When Mg₂NbB₆ (space group P6/mmm, #191) is calculated with isotropic Eliashberg theory in r2SCAN, the superconducting temperature by isotropic Eliashberg theory is 2.3 K.
When Mg₃B₄O (space group R3̄m, #166) is calculated with r²SCAN, the density is 2.89 g/cm³, the energy above competing phases is 30 meV/atom, the cohesive energy is 4.94 eV/atom and the states at Fermi level is 0.18 per eV per atom.
When Pt2TiO6 (space group P2/m) is calculated with HSE06, the net magnetic moment is 0.00 μB per atom.
We ran r2SCAN with the coupling to phonons on BaNb₆S₈ (space group P6̄, #174) and found that its Sommerfeld coefficient γ in r2SCAN is 7.81 mJ/(mol K²).
We ran HSE06 on LaNiAsO₆ (space group P6₃22, #182) and found that its calculated band gap is 3.18 eV.
When HgAl₂Te₄ (space group Pc, #7) is calculated with r2SCAN+rVV10, the volume is 32.2 Å³ per atom.
We ran r²SCAN on CuAsSe(201) surface (space group Pnma, #62) and found that its surface energy is 0.44 J/m².
We ran r2SCAN+rVV10 on Ni₄Bi₃(021) surface (space group Cmcm, #63) (no spin) and found that its surface energy is 0.86 J/m².